{"compound": "C9H14F5PSe", "space_group": "#2", "method": "r2SCAN + spin-orbit coupling", "band gap E_g including spin-orbit coupling (r2SCAN) [eV]": 3.09}
{"compound": "InZnCsCl4", "space_group": "#11", "method": "r2SCAN + spin-orbit coupling", "band gap E_g including spin-orbit coupling (r2SCAN) [eV]": 3.18}
{"compound": "C12H22O4", "space_group": "#2", "method": "r2SCAN + spin-orbit coupling", "band gap E_g including spin-orbit coupling (r2SCAN) [eV]": 5.78}
{"compound": "BaK4P2S8", "space_group": "#72", "method": "r2SCAN + spin-orbit coupling", "band gap E_g including spin-orbit coupling (r2SCAN) [eV]": 3.25}
{"compound": "ScLa3Se6", "space_group": "#36", "method": "r2SCAN + spin-orbit coupling", "band gap E_g including spin-orbit coupling (r2SCAN) [eV]": 2.23}
{"compound": "SnCu3P7", "space_group": "#11", "method": "r2SCAN + spin-orbit coupling", "band gap E_g including spin-orbit coupling (r2SCAN) [eV]": 0.69}
{"compound": "RbK(BF4)2", "space_group": "R-3m", "method": "r2SCAN + spin-orbit coupling", "band gap E_g including spin-orbit coupling (r2SCAN) [eV]": 8.92}
{"compound": "NpIn2ScO8", "space_group": "#65", "method": "r2SCAN + spin-orbit coupling", "band gap E_g including spin-orbit coupling (r2SCAN) [eV]": 0.56}
{"compound": "AgNa2Br2Cl", "space_group": "#139", "method": "r2SCAN + spin-orbit coupling", "band gap E_g including spin-orbit coupling (r2SCAN) [eV]": 2.74}
{"compound": "AgInO(SO4)", "space_group": "C2/c", "method": "r2SCAN + spin-orbit coupling", "band gap E_g including spin-orbit coupling (r2SCAN) [eV]": 2.12}
{"compound": "NbLiK2O4", "space_group": "#14", "method": "r2SCAN + spin-orbit coupling", "band gap E_g including spin-orbit coupling (r2SCAN) [eV]": 4.99}
{"compound": "GaPd2Zr2Sb", "space_group": "#122", "method": "r2SCAN + spin-orbit coupling", "band gap E_g including spin-orbit coupling (r2SCAN) [eV]": 0.62}
{"compound": "ordered WTe0.5Se1.5", "space_group": "#156", "method": "r2SCAN + spin-orbit coupling", "band gap E_g including spin-orbit coupling (r2SCAN) [eV]": 0.86}
{"compound": "Sb4P6Se18", "space_group": "#14", "method": "r2SCAN + spin-orbit coupling", "band gap E_g including spin-orbit coupling (r2SCAN) [eV]": 1.62}
{"compound": "Mg4P2O", "space_group": "#139", "method": "r2SCAN + spin-orbit coupling", "band gap E_g including spin-orbit coupling (r2SCAN) [eV]": 1.98}
{"compound": "aluminum oxide", "space_group": "#14", "measured": "Al2O3 (phase not stated): band gap = 8.7 eV", "method": "r2SCAN + spin-orbit coupling", "band gap E_g including spin-orbit coupling (r2SCAN) [eV]": 5.33}
{"compound": "SnSr3S4", "space_group": "#47", "method": "r2SCAN + spin-orbit coupling", "band gap E_g including spin-orbit coupling (r2SCAN) [eV]": 1.60}
{"compound": "ScTlSiS4", "space_group": "#11", "method": "r2SCAN + spin-orbit coupling", "band gap E_g including spin-orbit coupling (r2SCAN) [eV]": 2.20}
{"compound": "Cd4Ag3RbF12", "space_group": "#204", "method": "r2SCAN + spin-orbit coupling", "band gap E_g including spin-orbit coupling (r2SCAN) [eV]": 1.51}
{"compound": "CoGaWO6", "space_group": "P42nm", "method": "r2SCAN + spin-orbit coupling", "band gap E_g including spin-orbit coupling (r2SCAN) [eV]": 1.00}
{"compound": "Cd2PbBr6", "space_group": "#12", "method": "r2SCAN + spin-orbit coupling", "band gap E_g including spin-orbit coupling (r2SCAN) [eV]": 3.07}
{"compound": "TaCa5N5", "space_group": "#57", "method": "r2SCAN + spin-orbit coupling", "band gap E_g including spin-orbit coupling (r2SCAN) [eV]": 1.98}
{"compound": "InGaHfF6", "space_group": "C2", "method": "r2SCAN + spin-orbit coupling", "band gap E_g including spin-orbit coupling (r2SCAN) [eV]": 3.79}
{"compound": "C10H13ClO2", "space_group": "#4", "method": "r2SCAN + spin-orbit coupling", "band gap E_g including spin-orbit coupling (r2SCAN) [eV]": 3.89}